Computed values

crystal & symmetry & case & functional & remark & result \\
\hline
wurtzite GaN & P63mc & interstitial Pt, charge +3, spin 1/2, about C1 symmetry, nucleus: N with 4 Ga at 1.96 to 2.03 Å and 1 Pt at 2.39 Å, 2.39 Å from the atom with the most spin & DD-PBE0 on HSE06 geometries & this charge is never the stable one; the sign means little, as η is near 1 & quadrupole coupling eQVzz/h of ¹⁴N 1.32 MHz \\
hexagonal BN & - & complex formed by a Be-for-B substitution and a N-site vacancy, at the measured lattice, charge +1, spin 1/2, about Cs symmetry, nucleus: N with 3 B at 1.38 to 1.48 Å, 1.38 Å from the atom with the most spin, mean of 2 alike, the higher in isotropic coupling's size of 2 such & r2SCAN on HSE06 geometries & this charge is never the stable one; the sign means little, as η is near 1 & quadrupole coupling eQVzz/h of ¹⁴N 0.55 MHz \\
wurtzite AlN & #186 & complex formed by a Zr-for-Al substitution and a native N interstitial, charge -1, spin 1/2, about C1 symmetry, nucleus: N with 3 Al at 1.76 to 2.00 Å and 1 Zr at 2.05 Å, part of the defect, 2.06 Å from the atom with the most spin & r2SCAN on HSE06 geometries & this charge is never the stable one & quadrupole coupling eQVzz/h of ¹⁴N 2.00 MHz; net spin on the atom (in its Voronoi cell) 0.393 electrons \\
theta-Al$_2$O$_3$ & #12 & complex formed by a N-for-O substitution and an Al-site vacancy, charge 0, spin 1, on the Al site with 4 O at a mean 1.77 Å and the O site with 3 Al at a mean 1.83 Å, about Cs symmetry, nucleus: N with 1 O at 1.27 Å and 1 Al at 2.30 Å, part of the defect and with the most spin & r2SCAN on HSE06 geometries & - & quadrupole coupling eQVzz/h of ¹⁴N 2.45 MHz; net spin on the atom (in its Voronoi cell) 1.382 electrons \\
β-Si$_3$N$_4$ & - & complex formed by a Mg-for-Si substitution and antisite Si on the N sublattice, charge 0, spin 1/2, on the N site with 3 Si at a mean 1.73 Å, about Cs symmetry, nucleus: N with 3 Si at 1.72 to 1.76 Å, 1.76 Å from the atom with the most spin, mean of 2 alike & r2SCAN on HSE06 geometries & - & quadrupole coupling eQVzz/h of ¹⁴N -2.07 MHz; net spin on the atom (in its Voronoi cell) 0.049 electrons \\